Calculated properties

Calculations on the reaction MoO2(acac)2 → C10H13MoO6* + H* (by C-H scission; MoO2(acac)2 = bis(acetylacetonato)dioxomolybdenum) at a full inhibitor layer of aniline (bound by aniline → C6H6N* + ½ H2; 2.0 per nm²) on clean (110) facet of W (1.48 nm² cell, gas at 10 Pa) with transition-state theory on r2SCAN+rVV10 (remark: not checked against measurements; assumes that the H is carried off; with estimated vibrations) yield a log₁₀ of the net reaction rate per surface site (s⁻¹) at 150 °C, side reactions ignored of -7.3, a log₁₀ of the net reaction rate per surface site (s⁻¹) at 250 °C, side reactions ignored of -3.4 and a log₁₀ of the net reaction rate per surface site (s⁻¹) at 350 °C, side reactions ignored of -0.8. With transition-state theory on r2SCAN+rVV10, we obtain for the reaction MoCl5 → MoCl4* + Cl* at a full inhibitor layer of N,N-dimethylaniline (bound by PhNMe2 → C8H10N* + ½ H2; 2.0 per nm²) on clean (110) facet of Mo (1.54 nm² cell, gas at 10 Pa) (remark: not checked against measurements; the product can fall back, so it assumes a further step that takes 1 s; with estimated vibrations) a log₁₀ of the net reaction rate per surface site (s⁻¹) at 250 °C, side reactions ignored of -2.4, a log₁₀ of the net reaction rate per surface site (s⁻¹) at 400 °C, side reactions ignored of -1.9 and a log₁₀ of the net reaction rate per surface site (s⁻¹) at 550 °C, side reactions ignored of -1.5. With transition-state theory on optB88-vdW//r2SCAN+rVV10, we obtain for the reaction [C6H4N3]* + Mo(CO)6 → [C6H4N3]Mo(CO)5* + CO at a full inhibitor layer of benzotriazole (bound by benzotriazole + NH2* → C6H4N3* + NH3; 3.4 per nm²), less one molecule per cell, on amorphous Si3N4 with 4.3 NH2 and 4.3 NH per nm² (1.16 nm² cell, gas at 10 Pa) (remark: not checked against measurements; an unconfirmed saddle; its edge-sharing tetrahedra may be unusually reactive; one patch of a glass that a learned potential made; the separated products may be too high; the slab has a lower form; with estimated vibrations) a log₁₀ of the net reaction rate per surface site (s⁻¹) at 150 °C, side reactions ignored of -5.7, a log₁₀ of the net reaction rate per surface site (s⁻¹) at 250 °C, side reactions ignored of -4.6 and a log₁₀ of the net reaction rate per surface site (s⁻¹) at 350 °C, side reactions ignored of -3.8. With transition-state theory on rev-vdW-DF2//r2SCAN+rVV10, we obtain for the reaction [C4H10O2Si]H* + Hf(NMe2)4 → [C4H10O2Si]Hf(NMe2)3* + HNMe2 (Hf(NMe2)4 = tetrakis(dimethylamido)hafnium) at a full inhibitor layer of butyltrihydroxysilane (bound by Si(nBu)(OH)3 + H* → SiC4H11O2* + H2O; 2.8 per nm²) on amorphous SiO$_{2}$ with 4.1×10¹⁴ OH/cm² (1.45 nm² cell, gas at 10 Pa) (remark: not checked against measurements; an upper limit; one patch of a glass that a learned potential made; the slab has a lower form; with estimated vibrations) a log₁₀ of the net reaction rate per surface site (s⁻¹) at 150 °C, side reactions ignored of 4.1, a log₁₀ of the net reaction rate per surface site (s⁻¹) at 250 °C, side reactions ignored of 4.1 and a log₁₀ of the net reaction rate per surface site (s⁻¹) at 350 °C, side reactions ignored of 4.0. With transition-state theory on optB88-vdW//r2SCAN+rVV10, we obtain for the reaction CoCp(CO)2 → C7H4CoO2* + H* (by C-H scission; CoCp(CO)2 = dicarbonyl(cyclopentadienyl)cobalt) at a full inhibitor layer of (dimethylamino)trimethylsilane (bound by SiMe3(NMe2) → SiC5H14N* + ½ H2; 1.9 per nm²) on clean (0001) facet of Ru (1.57 nm² cell, gas at 10 Pa) (remark: not checked against measurements; from a constrained structure, not a true saddle; the inhibitors move aside, over an unknown barrier; the rate leaves out the wait in a deeper state, so may be far too fast; the top may be a constrained point on the way into the layer; with estimated vibrations) a log₁₀ of the net reaction rate per surface site (s⁻¹) at 150 °C, side reactions ignored of -7.3, a log₁₀ of the net reaction rate per surface site (s⁻¹) at 250 °C, side reactions ignored of -6.1 and a log₁₀ of the net reaction rate per surface site (s⁻¹) at 350 °C, side reactions ignored of -5.3. Calculations on the reaction O-H* + MoCl5 → O-MoCl4* + HCl at a full inhibitor layer of dichlorodimethylsilane (bound by SiMe2Cl2 + H* → SiC2H6Cl* + HCl; 3.6 per nm²) on amorphous Al$_{2}$O$_{3}$ with 7.2×10¹⁴ OH/cm² (1.11 nm² cell, gas at 10 Pa) with transition-state theory on r2SCAN+rVV10 (remark: not checked against measurements; from a constrained structure, not a true saddle; one patch of a glass that a learned potential made; the final products' energy is unknown; the slab has a lower form; with estimated vibrations) yield a log₁₀ of the net reaction rate per surface site (s⁻¹) at 250 °C, side reactions ignored of -43.6, a log₁₀ of the net reaction rate per surface site (s⁻¹) at 400 °C, side reactions ignored of -34.5 and a log₁₀ of the net reaction rate per surface site (s⁻¹) at 550 °C, side reactions ignored of -28.6. With transition-state theory on r2SCAN+rVV10, we obtain for the reaction MoF6 → MoF5* + F* on clean (111) facet of Cu (0.88 nm² cell, gas at 10 Pa) (remark: this method missed its lab check on sticking probabilities; the product can fall back, so it assumes a further step that takes 1 s) a log₁₀ of the net reaction rate per surface site (s⁻¹) at 150 °C, side reactions ignored of -7.7, a log₁₀ of the net reaction rate per surface site (s⁻¹) at 250 °C, side reactions ignored of -6.2, a log₁₀ of the net reaction rate per surface site (s⁻¹) at 350 °C, side reactions ignored of -5.3 and a log₁₀ of the net reaction rate per surface site (s⁻¹) at 450 °C, side reactions ignored of -5.6. With transition-state theory on r2SCAN+rVV10, we obtain for the reaction [C2H3O2]* + HfCp2Me2 → Me* + [C2H3O2]Hf(C5H5)2Me* (HfCp2Me2 = bis(cyclopentadienyl)dimethylhafnium) at a full inhibitor layer of acetic acid (bound by AcOH + OH* → C2H3O2* + H2O; 6.7 per nm²) on amorphous HfO2 with 6.7 OH per nm² (1.19 nm² cell, gas at 10 Pa) (remark: not checked against measurements; from a constrained structure, not a true saddle; one patch of a glass that a learned potential made; the product can fall back, so it assumes a further step that takes 1 s; with estimated vibrations) a log₁₀ of the net reaction rate per surface site (s⁻¹) at 150 °C, side reactions ignored of -27.6, a log₁₀ of the net reaction rate per surface site (s⁻¹) at 250 °C, side reactions ignored of -25.3 and a log₁₀ of the net reaction rate per surface site (s⁻¹) at 350 °C, side reactions ignored of -23.8. With transition-state theory on r2SCAN+rVV10, we obtain for the reaction Mo(MeCp)(CO)2(NO) → O* + C8H7MoNO2* (Mo(MeCp)(CO)2(NO) = dicarbonyl(methylcyclopentadienyl)(nitrosyl)molybdenum) at a full inhibitor layer of bis(dimethylamino)dimethylsilane (bound by SiMe2(NMe2)2 → SiC4H12N* + C2H6N*; 1.1 per nm²), less one molecule per cell, on pristine (100) surface of TiN (1.78 nm² cell, gas at 10 Pa) (remark: not checked against measurements; an unconfirmed saddle; its electronic state is in doubt; with estimated vibrations) a log₁₀ of the net reaction rate per surface site (s⁻¹) at 150 °C, side reactions ignored of 4.2, a log₁₀ of the net reaction rate per surface site (s⁻¹) at 250 °C, side reactions ignored of 4.0 and a log₁₀ of the net reaction rate per surface site (s⁻¹) at 350 °C, side reactions ignored of 3.6. Calculations on the reaction O-H* + GeH4 → O-GeH3* + H2 on a-Si$_{2}$N$_{2}$O with NH$_{2}$, OH and NH surface densities of 1.7, 3.4 and 3.4 nm⁻² (1.18 nm² cell, gas at 10 Pa) with transition-state theory on HSE06-D3(BJ)//r2SCAN+rVV10 (remark: r2SCAN+rVV10 missed its lab check on sticking probabilities; its edge-sharing tetrahedra may be unusually reactive; one patch of a glass that a learned potential made; the slab has a lower form) yield a log₁₀ of the net reaction rate per surface site (s⁻¹) at 150 °C, side reactions ignored of -14.8, a log₁₀ of the net reaction rate per surface site (s⁻¹) at 250 °C, side reactions ignored of -11.8, a log₁₀ of the net reaction rate per surface site (s⁻¹) at 350 °C, side reactions ignored of -9.7 and a log₁₀ of the net reaction rate per surface site (s⁻¹) at 450 °C, side reactions ignored of -8.2. With transition-state theory on r2SCAN+rVV10, we obtain for the reaction C2H3O2* → C2H3O* + O* at a full inhibitor layer of acetic acid (bound by AcOH → C2H3O2* + ½ H2; 6.8 per nm²) on bare Co(0001) (1.47 nm² cell) (remark: this method missed its lab check on layers' densities and losses; faster ways of decomposing weren't searched; other bonds change too; the product can fall back, so it assumes a further step that takes 1 s; the products may lie far above their lowest places) a log₁₀ of the net reaction rate per surface site (s⁻¹) at 150 °C, side reactions ignored of -13.1, a log₁₀ of the net reaction rate per surface site (s⁻¹) at 250 °C, side reactions ignored of -10.6, a log₁₀ of the net reaction rate per surface site (s⁻¹) at 350 °C, side reactions ignored of -8.9 and a log₁₀ of the net reaction rate per surface site (s⁻¹) at 450 °C, side reactions ignored of -7.7.